MnNiO2 (Cmmm), P = 12 GPa / DFT (PBEsol) / lattice constant a 5.878 Å / unit-cell edge length b 8.202 Å / cell length c 2.936 Å / density 6.832 g/cm³ / mean NN distance 2.030 Å / shortest bond length from Ni to its first coordination sphere 2.007 Å